Calculated properties

## As_Ga near the Al2O3/cation-terminated In0.5Ga0.5As(001) interface, depth 3.1 Å into In0.5Ga0.5As from interface 1 (top cation-terminated In0.5Ga0.5As(001)/Al2O3 interface), bonded to 4 As
HISS results
remark: one site in one model; the same calculation in HSE06 missed its lab check
thermodynamic charge-state transition energy (+2/+1) from the valence band top of In0.5Ga0.5As: 0.39 eV